Computed values

According to GGA-PBEsol, the (112̄0) face of CoNi (P6̄m2) (6.1-Å-thick slab) has a mean nearest-neighbor separation of 2.369 Å, a height difference between the highest and lowest nuclei in the film of 4.744 Å and a separation of the closest pair of atoms of 2.341 Å.